Simulation summary

- AuMo2N (space group R-3m, #166), (0001) surface: PET-MAD, on structures that it relaxed and DFT didn't (remark: on (0001), next to Au) dissociative adsorption barrier of gas-phase H$_{2}$ (MLIP, on MLIP-relaxed structures) 0.48 eV, energy barrier for H$_{2}$(ads) dissociation from a machine learning force field (MLFF), with structures optimised by the same model 0.77 eV, E$_{TS}$ for H$_{2}$ dissociation (relaxed and evaluated with an ML potential) 0.48 eV, H$_{2}$ dissociation final-state energy E$_{FS}$ (adjacent fragments, ML potential energies and geometries) 0.06 eV
- NaHf$_{2}$Ta$_{4}$Bi$_{2}$ (space group I4/mmm), (001) facet: PET-MAD, on structures that it relaxed and DFT didn't (remark: on (001), next to Bi and Hf) dissociative adsorption barrier of gas-phase H$_{2}$ (MLIP, on MLIP-relaxed structures) 1.89 eV, E$_{TS}$ for H$_{2}$ dissociation (relaxed and evaluated with an ML potential) 1.89 eV
- γ-ZrNiH$_{3}$, (021) facet: PET-MAD, on structures that it relaxed and DFT didn't (remark: on (021), with the saddle 0.04 eV below the gas) dissociative adsorption barrier of gas-phase H$_{2}$ (MLIP, on MLIP-relaxed structures) 0.00 eV
- Li$_{2}$MgNiAs$_{2}$ (space group I-42d), (110) facet: PET-MAD, on structures that it relaxed and DFT didn't (remark: on (110), next to Ni) dissociative adsorption barrier of gas-phase H$_{2}$ (MLIP, on MLIP-relaxed structures) 0.52 eV, energy barrier for H$_{2}$(ads) dissociation from a machine learning force field (MLFF), with structures optimised by the same model 0.59 eV, E$_{TS}$ for H$_{2}$ dissociation (relaxed and evaluated with an ML potential) 0.52 eV
- Sc3TiTa4C8 (space group R-3m), (01-12) surface: PET-MAD, on structures that it relaxed and DFT didn't (remark: on the ScTaC2 side of (01−12), next to C and Sc) dissociative adsorption barrier of gas-phase H$_{2}$ (MLIP, on MLIP-relaxed structures) 0.31 eV, energy barrier for H$_{2}$(ads) dissociation from a machine learning force field (MLFF), with structures optimised by the same model 0.42 eV, E$_{TS}$ for H$_{2}$ dissociation (relaxed and evaluated with an ML potential) 0.31 eV
- NiCuSb$_{2}$ (space group P-3m1), (10-10) facet: PET-MAD, on structures that it relaxed and DFT didn't (remark: on (10−10), next to Cu and Ni) dissociative adsorption barrier of gas-phase H$_{2}$ (MLIP, on MLIP-relaxed structures) 0.47 eV, E$_{TS}$ for H$_{2}$ dissociation (relaxed and evaluated with an ML potential) 0.47 eV
- Th5Be4Ga2Ge2Si3 (space group P-6m2), (0001) surface: PET-MAD, on structures that it relaxed and DFT didn't (remark: on (0001), next to Ga) dissociative adsorption barrier of gas-phase H$_{2}$ (MLIP, on MLIP-relaxed structures) 0.91 eV, E$_{TS}$ for H$_{2}$ dissociation (relaxed and evaluated with an ML potential) 0.91 eV, H$_{2}$ dissociation final-state energy E$_{FS}$ (adjacent fragments, ML potential energies and geometries) -0.21 eV
- ordered NiGeSe$_{1.5}$S$_{0.5}$ (space group Fmm2), (010) facet: PET-MAD, on structures that it relaxed and DFT didn't (remark: on (010), next to Ni) dissociative adsorption barrier of gas-phase H$_{2}$ (MLIP, on MLIP-relaxed structures) 0.57 eV, E$_{TS}$ for H$_{2}$ dissociation (relaxed and evaluated with an ML potential) 0.57 eV, H$_{2}$ dissociation final-state energy E$_{FS}$ (adjacent fragments, ML potential energies and geometries) 0.48 eV
- ScTiN$_{2}$ (space group P4/nmm), (001) facet: PET-MAD, on structures that it relaxed and DFT didn't (remark: on (001), next to N and Sc) dissociative adsorption barrier of gas-phase H$_{2}$ (MLIP, on MLIP-relaxed structures) 0.74 eV, energy barrier for H$_{2}$(ads) dissociation from a machine learning force field (MLFF), with structures optimised by the same model 0.85 eV, E$_{TS}$ for H$_{2}$ dissociation (relaxed and evaluated with an ML potential) 0.74 eV, H$_{2}$ dissociation final-state energy E$_{FS}$ (adjacent fragments, ML potential energies and geometries) 0.73 eV
- Y$_{2}$Zr$_{4}$C$_{3}$N$_{3}$ (space group P2$_{1}$/m), (001) facet: PET-MAD, on structures that it relaxed and DFT didn't (remark: on (001), nearest to N) dissociative adsorption barrier of gas-phase H$_{2}$ (MLIP, on MLIP-relaxed structures) 0.51 eV, E$_{TS}$ for H$_{2}$ dissociation (relaxed and evaluated with an ML potential) 0.51 eV
- NaTcO$_{3}$ (space group Pnma), (100) facet: PET-MAD, on structures that it relaxed and DFT didn't (remark: on (100), next to Na and O) dissociative adsorption barrier of gas-phase H$_{2}$ (MLIP, on MLIP-relaxed structures) 2.11 eV, E$_{TS}$ for H$_{2}$ dissociation (relaxed and evaluated with an ML potential) 2.11 eV
- KBa$_{3}$Cu$_{8}$S$_{8}$ (space group C2/m), (221) facet: PET-MAD, on structures that it relaxed and DFT didn't (remark: on (221), next to Cu and S) dissociative adsorption barrier of gas-phase H$_{2}$ (MLIP, on MLIP-relaxed structures) 1.29 eV, E$_{TS}$ for H$_{2}$ dissociation (relaxed and evaluated with an ML potential) 1.29 eV, H$_{2}$ dissociation final-state energy E$_{FS}$ (adjacent fragments, ML potential energies and geometries) 1.17 eV
- YCu$_{8}$ (space group R-3m), (0001) facet: PET-MAD, on structures that it relaxed and DFT didn't (remark: on the first side of (0001), next to Cu) dissociative adsorption barrier of gas-phase H$_{2}$ (MLIP, on MLIP-relaxed structures) 0.31 eV, energy barrier for H$_{2}$(ads) dissociation from a machine learning force field (MLFF), with structures optimised by the same model 0.36 eV, E$_{TS}$ for H$_{2}$ dissociation (relaxed and evaluated with an ML potential) 0.31 eV, H$_{2}$ dissociation final-state energy E$_{FS}$ (adjacent fragments, ML potential energies and geometries) -0.71 eV
- SnMoO3 (space group R-3), (0001) surface: PET-MAD, on structures that it relaxed and DFT didn't (remark: on (0001), next to Sn) dissociative adsorption barrier of gas-phase H$_{2}$ (MLIP, on MLIP-relaxed structures) 1.64 eV, energy barrier for H$_{2}$(ads) dissociation from a machine learning force field (MLFF), with structures optimised by the same model 1.76 eV, E$_{TS}$ for H$_{2}$ dissociation (relaxed and evaluated with an ML potential) 1.64 eV, H$_{2}$ dissociation final-state energy E$_{FS}$ (adjacent fragments, ML potential energies and geometries) 1.22 eV
- BaMnO$_{2}$ (space group P3$_{1}$21), (01-12) facet: PET-MAD, on structures that it relaxed and DFT didn't (remark: on (01−12), with the saddle 0.59 eV below the gas) dissociative adsorption barrier of gas-phase H$_{2}$ (MLIP, on MLIP-relaxed structures) 0.00 eV
- Zr2NS (space group P63/mmc), (0001) surface: PET-MAD, on structures that it relaxed and DFT didn't (remark: on (0001)) dissociative adsorption barrier of gas-phase H$_{2}$ (MLIP, on MLIP-relaxed structures) 0.00 eV